With DD-PBE0 on HSE06 geometries, we obtain for a La–La defect pair (La<sub>Hf</sub>–La<sub>Hf</sub>) in hafnium oxide [Pca2<sub>1</sub>, orthorhombic] (charge -1, spin 1/2, about C1 symmetry, nucleus: La with 8 O at 2.22 to 3.01 Å, part of the defect, 6.37 Å from the atom with the most spin) (remark: this charge is never the stable one; the defect's images may have set the spin's place; the electron may be partly the host's own) a net unpaired spin inside the atomic Voronoi polyhedron of 0.000 electrons.

Calculations on a Mo–Al defect pair (Mo<sub>In</sub>–Al<sub>In</sub>) in c-indium oxide (charge +2, spin 1/2, on the In site with 6 O at a mean 2.18 Å and the In site with 6 O at a mean 2.19 Å, about C1 symmetry, nucleus: Mo with 6 O at 1.81 to 2.24 Å, part of the defect and with the most spin) with r2SCAN on HSE06 geometries yield a net unpaired spin inside the atomic Voronoi polyhedron of 0.805 electrons.